First-principles data

4H-SiC [P63mc], C on Si's site next to O on C's site, 4H polytype, charge +2, on the Si site with 4 C at 1.88 to 1.89 Å and the C site with 4 Si at 1.88 to 1.90 Å
functional: r2SCAN
Bader partial charge q on one carbon atom lying 1.4 Å from the defect center: 0.01 e
C Bader charge averaged over 3 atoms located 2.1 Å from the center of the defect: -1.80 e
Si Bader charge averaged over 3 atoms located 2.5 Å from the center of the defect: 2.81 e
C Bader charge averaged over 2 atoms located 3.2 Å from the center of the defect: -2.71 e
C Bader charge averaged over 2 atoms located 3.7 Å from the center of the defect: -2.73 e
Si Bader charge averaged over 3 atoms located 3.9 Å from the center of the defect: 2.71 e

charge-compensated Mg-doped tetragonal HfO₂ (P42/nmc) with Mg on 9.38% of cation sites and vacancies on 4.69% of O sites, cell and ions relaxed to zero stress, single Hf₂₉Mg₃O₆₁ SQS cell
functional: r2SCAN
remark: not checked against measurements; the tetragonal cell is distorted, and is tetragonal only on average; nearer to cubic than to tetragonal
pseudocubic short-axis length: 5.079 angstrom
intermediate pseudocubic lattice parameter: 5.083 angstrom
max(a_pc, b_pc, c_pc): 5.101 angstrom

thermal ALD of MoSi2 on Si-terminated tetragonal MoSi2(112) from Mo((CH3)3CN)2(N(CH3)2)2, then Si2Cl6, then H2, doses: 10 Pa for 2 s then 100 Pa for 10 s then 100 Pa for 10 s, with 5 s purges
functional: a mean-field microkinetic model on r2SCAN+rVV10//rev-vdW-DF2 (worse than guessing on published processes)
remark: this model missed its lab check; growth from the precursor alone may be false; the model has no sink for the precursor's carbon, so any that stays limits growth; some by-products' volatility is assumed; saturation is unsure, as dense layers rebuild the surface; no growth of MoSi2, with solid Si3N4 favoured; that may be false, as this functional puts deposition too far uphill; the precursor alone deposits more if its residues can form a compound; not yet steady
net Mo GPC at 300 °C: 0.00 atoms/nm²
net Si GPC at 300 °C: 0.00 atoms/nm²

surface reaction between WOF₄* and SiH₃* giving WOF₃* and SiH₃F* on tungsten (110)
functional: r2SCAN+rVV10//rev-vdW-DF2
remark: the same calculation in rev-vdW-DF2 missed its lab check
energy barrier measured from the isolated adsorbed reactants: 0.59 eV

the reaction AlH(CH3)Cl* → Al(CH3)Cl* + H* on Al/Rh-terminated RhAl(110)
functional: harmonic transition-state theory on rev-vdW-DF2
remark: this method missed its lab check on barriers
log10(k_f/s⁻¹) at 200 °C: 13.0
log10(k_f/s⁻¹) at 300 °C: 13.0
log10(k_f/s⁻¹) at 400 °C: 13.1
300 °C reverse rate constant per site at unit coverages, log10(k/s⁻¹): 12.9
log10 of the reactive sticking probability at 300 °C: 0.0

rearranged form of fluorinated β-Ga2O3(010), with terminal F and bridging F, after replacing 2.9 O per nm² by 2 F each, removal of one surface atom as GaF3(g), lateral cell area of 1.37 nm²
functional: r2SCAN+rVV10
remark: not checked against measurements; a rebuilt layer, which a real surface needn't reach; an upper bound
lowest-energy removal cost among the sites examined, any ligands taken off the surface: 4.06 eV

cubic yttrium sesquioxide, Ru_{Y}, lattice site of multiplicity 8 and Wyckoff letter a, bonded to 6 O, bond lengths averaging 2.28 Å
functional: r2SCAN with HSE06 band edges
remark: less sure for a partly filled d or f shell; the carriers may be the host's own; a charge may not be stable; the host's gap may be too narrow
E(-1/-3) - E_VBM: 5.15 eV
E_CBM - E(-1/-3): 0.50 eV

Si(100)-(2×1), with one OH and one H on each dimer, and every OH on the same side of the row, S atom (in F4S, which has no bond to the surface; bonded to 4 F) of reacted SF6 (split into F4S (with no bond to the surface) and 2 × F (on Si)), coverage 0.85 per nm²
functional: PBEsol ΔSCF on r2SCAN+rVV10 geometries
remark: not checked against measurements; other products may be lower; less sure, as electrons probably drifted into a level that the hole pulls down; a charge-transfer final state, so the main line may lie higher
S 2p3/2 BE shift from S with 6 bonded F neighbors in SF₆ vapor: -6.25 eV

amorphous InGaZnO₄ (a-InGaZnO₄), O atom (bonded to 1 Ga and 2 Zn; 3.39 Å from the defect) at interstitial H (charge +1; as a hydroxyl; nearest metals Zn at 2.3 Å, Zn at 2.3 Å, Zn at 2.6 Å, Zn at 2.6 Å and In at 2.8 Å)
functional: r2SCAN
remark: not checked against measurements; a learned potential made the glass; without the cell's charged background, about 0.2 eV higher per unit of positive charge; with the core hole its sign may differ
initial-state ΔBE(O 1s) vs. the O mean in the defect-free film: -0.42 eV
initial-state chemical shift of the O 1s XPS binding energy from the same atom's defect-free value: 0.03 eV

gas-phase reaction InMeF2 → InF2 + Me
functional: a collision-limit estimate on r2SCAN-D4//PBE0-D3(BJ)
remark: not checked against measurements
log10 of the upper-bound first-order rate constant (s⁻¹) in the high-pressure limit at 200 °C: -8.4
log10 of the upper-bound first-order rate constant (s⁻¹) in the high-pressure limit at 300 °C: -3.7
log10 of the upper-bound first-order rate constant (s⁻¹) in the high-pressure limit at 400 °C: -0.5

a free-standing (011) film of 8 cation layers cut from monoclinic (P21/c) HfO2, with 3 × (O added as a peroxide) on each face per 37 Å² cell
functional: r2SCAN+rVV10
remark: not checked against measurements
interlayer separation Δz between cation planes 1 and 2 (plane 1 on the higher-vacuum-level side): 1.512 angstrom
interlayer separation Δz between cation planes 2 and 3 (plane 1 on the higher-vacuum-level side): 2.102 angstrom
interlayer separation Δz between cation planes 3 and 4 (plane 1 on the higher-vacuum-level side): 1.534 angstrom
interlayer separation Δz between cation planes 4 and 5 (plane 1 on the higher-vacuum-level side): 2.133 angstrom
interlayer separation Δz between cation planes 5 and 6 (plane 1 on the higher-vacuum-level side): 1.562 angstrom
interlayer separation Δz between cation planes 6 and 7 (plane 1 on the higher-vacuum-level side): 2.134 angstrom

amorphous mixed oxide of indium, gallium and zinc in the atomic proportions 5:1:6, H atom (of a hydroxyl; nearest O at 0.992 and 1.71 Å; its O has Zn at 2.07 Å (which has 4 O), Zn at 2.11 Å (4 O), In at 2.23 Å (5 O)) at interstitial H (charge -1; as a hydroxyl; nearest metals Zn at 2.1 Å, In at 2.4 Å, Zn at 2.5 Å, Zn at 2.6 Å and Zn at 2.9 Å)
functional: LAK on r2SCAN geometries
remark: such values missed their lab check, which had only other elements; a learned potential made the glass; the structure isn't a minimum in HSE06; it may ionize in a larger cell; metals trap two of the electrons, and in HSE06 such forms are almost never as stable as charge +1; includes a lasting rearrangement of the glass
C_Q (e²qQ/h) of ²H: 0.208 MHz
η (EFG): 0.07